Calculated properties

MACE-MPA-0+D3(BJ) (machine-learned potential) predicts that mercury zinc oxide (Hg2ZnO3) (space group Cmc21) has a formation energy per atom of -0.76 eV/atom.
PBEsol gives chromium substituting for manganese in manganese bismuth vanadium oxide (MnBiVO5) (space group P1) (1/4 substitution) a M_tot per cell of 1 μ_B and a largest on-site spin moment of 3.973 μ_B.
PBEsol gives indium substituting for tin in intermetallic Ti4CoSn (space group P4/mcc) (1/4 substitution) a ΔE_sub of 0.57 eV.
r2SCAN gives gold substituting for nickel (site 3 of 4) in nickel antimonide (Ni5Sb2) (space group P-1) (1/20 substitution) (remark: doubtful: the cells may differ in a second way, such as a distortion that only some of them made, so their differences needn't come from the stated change) a ⟨d⟩ from the doped site to its 11 NNs of 2.757 angstrom.
PBEsol gives lead substituting for silver (next to 1 Ag, 1 In and 7 La) in intermetallic La3Ag3In (space group P-1) (1/12 substitution) an electronic DOS in a window of about ±0.4 eV centered on the Fermi energy of 1.109 states/eV per atom.
MS2 gives intermetallic Rh3Sn (space group Fmmm) an electronic DOS in a window of about ±0.4 eV centered on the Fermi energy of 0.998 states/eV per atom.
LDA gives sulfur substituting for selenium (site 2 of 2) in niobium selenide (NbSe2) (space group P63/mmc) (1/32 substitution) (remark: doubtful: it includes the strain energy of another functional's geometry) a ΔE_sub of -0.74 eV.
r2SCAN predicts that a neutral tantalum monovacancy (site 2 of 2) in tantalum niobium carbide (TaNbC2) (space group P-1) (supercell of 32 atoms) has an electronic DOS in a window of about ±0.4 eV centered on the Fermi energy of 0.303 states/eV per atom.
LDA predicts that CdSnGe2O6 (space group C2/c) has a direction-averaged hole mass mh (harmonic mean) of 1.803 m₀.
LDA predicts that the (010) surface plane of magnesium cadmium zinc telluride (MgCdZnTe3) (space group Imm2) (thickness t = 8.9 Å) has a theoretical lowest direct bandgap of 1.849 eV.
HSE06 gives bismuth substituting for selenium in Cu2HgGeS2Se2 (space group C2) (1/8 substitution) a theoretical E_gap (HOMO-LUMO) of 0.000 eV.
PBEsol gives the (11-20) surface plane of intermetallic LaAu4AgGa2 (space group R-3m) (thickness t = 6.7 Å) a surface formation energy of 0.92 J/m².
r2SCAN predicts that intermetallic Mg4In3Ga2 (space group C2/m) has an electronic DOS in a window of about ±0.2 eV centered on the Fermi energy of 0.387 states/eV per atom.
sX-LDA gives an isolated sheet of SbAsTe3 (space group Pnma) (3L) a theoretical lowest direct bandgap of 0.860 eV.
HSE06 gives a neutral vanadium-on-chromium antisite in intermetallic V2CrMn (space group Fm-3m) (supercell of 32 atoms) an electronic DOS in a window of about ±0.4 eV centered on the Fermi energy of 0.548 states/eV per atom.
r2SCAN predicts that a neutral iridium monovacancy in calcium iridium silver carbide (Ca2IrAgC) (space group P4/mmm) (supercell of 30 atoms) has an average displacement of first-nearest-neighbor atoms away from the defect site of 0.050 angstrom and a maximum change in position of a host atom of 0.050 angstrom.